1. amorphous SiO2 with 4.1 F per nm², etch step (*O)2SiF2 + FNO(g) → (*O)SiF3 + *ONO (FNO breaking the Si-O back bond), at the Si that starts bonded to F at 1.56, F at 1.58, O at 1.60 and O at 1.61 Å, whose 1.61 Å bond breaks, 1.45 nm² cell: r²SCAN+rVV10 (remark: one edge is a state of the slab's back; one patch of a glass that a learned potential made; one site of one small amorphous model; the surface is metastable, as it has a lower form) slab valence band maximum (VBM) including surface states, relative to vacuum, before reaction -8.84 eV, E_LUMO − E_vac of the slab before reaction -2.35 eV
2. InGaZnO4 in a low-density amorphous state at 4.75 g/cm³, In atom (neighbours O at 2.12, 2.13, 2.16, 2.22 and 2.54 Å; H at 2.03 Å; nearest metal Zn at 3.00 Å; 2.03 Å from the defect) at an O vacancy holding one H (charge +1; as H on metal; the missing O was bonded to 3 In; nearest metals In at 2.0 Å, In at 2.2 Å, In at 2.3 Å, Ga at 3.2 Å and Zn at 3.6 Å): r²SCAN (remark: such values missed their lab check, which had only other elements; a learned potential made the glass) ¹¹⁵In NQCC (C_Q) 234 MHz, asymmetry ηQ of the quadrupole coupling tensor 0.34